DFT results

* α-cristobalite SiO2(101) with 4.9 single silanols per nm², reaction O-Sn(iPr)(NMe2)2* + H2O → O-Sn(iPr)(NMe2)(OH)* + HNMe2 (co-reactant's ligand exchange; following O-H* + Sn(iPr)(NMe2)3 → O-Sn(iPr)(NMe2)2* + HNMe2; the grafted Sn is bonded to one O of the surface), 1.63 nm² cell: r2SCAN+rVV10 (remark: this method missed its lab check on barriers) energy barrier relative to the adsorbed reactants 0.08 eV, energy of the transition state with respect to the infinitely separated reactants -0.63 eV, reverse activation energy relative to the adsorbed products 0.24 eV, effective activation barrier E_eff (maximum height of any state above any preceding state, desorption included) 0.74 eV